r2SCAN + T-matrix and Boltzmann transport run on sapphire (Al2O3), Li_Al center, charge -2, no free-carrier scattering, 1e20 defects/cm³ (remark: this method missed its lab check on dopants that give free carriers) finished: ⟨τph-def⁻¹⟩ at 2 THz (mass difference only) = 0.037 ns⁻¹, ⟨τph-def⁻¹⟩ at 3 THz (mass difference only) = 0.19 ns⁻¹, ⟨τph-def⁻¹⟩ at 4 THz (mass difference only) = 0.59 ns⁻¹, ⟨τph-def⁻¹⟩ at 6 THz (mass difference only) = 3.3 ns⁻¹, ⟨τph-def⁻¹⟩ at 8 THz (mass difference only) = 14 ns⁻¹, ⟨τph-def⁻¹⟩ at 12 THz (mass difference only) = 22 ns⁻¹
PBEsol (partly with r2SCAN force constants) + T-matrix and Boltzmann transport run on cubic diamond (C), Si_C center, neutral, 1e20 defects/cm³ (remark: the same calculation in r2SCAN missed its lab check) finished: ⟨τph-def⁻¹⟩ at 4 THz (mass difference only) = 0.088 ns⁻¹, ⟨τph-def⁻¹⟩ at 6 THz (mass difference only) = 0.52 ns⁻¹, ⟨τph-def⁻¹⟩ at 8 THz (mass difference only) = 2.1 ns⁻¹, ⟨τph-def⁻¹⟩ at 12 THz (mass difference only) = 26 ns⁻¹, ⟨τph-def⁻¹⟩ at 16 THz (mass difference only) = 98 ns⁻¹, ⟨τph-def⁻¹⟩ at 24 THz (mass difference only) = 56 ns⁻¹
r2SCAN + T-matrix and Boltzmann transport run on β-Ga2O3 (C2/m, No. 12), Al_Ga center, tetrahedral Ga site, neutral, 1e20 defects/cm³ (remark: this method missed its lab check) finished: ⟨τph-def⁻¹⟩ at 1.5 THz (mass difference only) = 0.14 ns⁻¹, ⟨τph-def⁻¹⟩ at 2 THz (mass difference only) = 0.51 ns⁻¹, ⟨τph-def⁻¹⟩ at 3 THz (mass difference only) = 2.5 ns⁻¹, ⟨τph-def⁻¹⟩ at 4 THz (mass difference only) = 12 ns⁻¹, ⟨τph-def⁻¹⟩ at 6 THz (mass difference only) = 33 ns⁻¹
r2SCAN + T-matrix and Boltzmann transport run on Mg1 O1 (Fm-3m, No. 225), Er_Mg center, charge +1, no free-carrier scattering, 1e20 defects/cm³ (remark: this method missed its lab check on dopants that give free carriers) finished: ⟨τph-def⁻¹⟩ at 2 THz (mass difference only) = 6.8 ns⁻¹, ⟨τph-def⁻¹⟩ at 3 THz (mass difference only) = 210 ns⁻¹, ⟨τph-def⁻¹⟩ at 4 THz (mass difference only) = 290 ns⁻¹, ⟨τph-def⁻¹⟩ at 6 THz (mass difference only) = 51 ns⁻¹, ⟨τph-def⁻¹⟩ at 8 THz (mass difference only) = 27 ns⁻¹, ⟨τph-def⁻¹⟩ at 12 THz (mass difference only) = 22 ns⁻¹